Simulation summary

r2SCAN gives N substituting for O in ZnO (F-43m) (3.7% N) a lattice constant a of 4.563 Å, a mean dopant-site bond length (CN = 4) of 1.935 Å and a per-atom volume change ΔV/V0 of -0.057 %.